First-principles data

When a surface Ru atom (bonded to 6 Al and 4 Ru, and to Br of the adsorbate; 0.1 Å above the adsorbate-free surface's top heavy atom) beside intact adsorbed HBr on clean RuAl(110) slab (θ = 1.00 nm⁻²) is calculated with PBEsol ΔSCF on r2SCAN+rVV10 geometries (remark: its lab check passed, but had no case like this; its calibration, in a metal, may not carry over; at best metastable, as a reacted form is lower), the Ru 3d5/2 core-electron binding energy (CEBE) from EF on a scale anchored to one measured line is 278.76 eV.
When a surface Ru atom (bonded to 9 Ru, and to C of the adsorbate; level with the adsorbate-free surface's top heavy atom; one of 3 alike) beside the adsorbed product of the step NMe2* → NMe* + CH3* (earlier: NMe2 is adsorbed alone) on bare Ru(0001) (coverage 0.99 per nm²) is calculated with PBEsol ΔSCF on r2SCAN+rVV10 geometries (remark: its lab check passed, but had no case like this; the product may have lower forms), the Ru 3d5/2 core-electron binding energy (CEBE) from EF on a scale anchored to one measured line is 279.82 eV and the Ru 3d5/2 core-level shift with respect to the substrate line is -0.17 eV.